Computed values

Compound & Symmetry & Theory & Result \\
\hline
Hf$_{3}$GeO$_{8}$ & I$\bar{4}$2m & a photodiode's simulation (drift-diffusion, with HSE06's gap and AMSET on r2SCAN's bands) & bandwidth-efficiency product (BEP) 0.00 GHz; QE at 193 nm 0.00 % \\
TlLaS$_{2}$ & R$\bar{3}$m & a photodiode's simulation (drift-diffusion, with HSE06's gap and AMSET on r2SCAN's bands) & bandwidth-efficiency product (BEP) 0.00 GHz; QE at 530 nm 0.00 % \\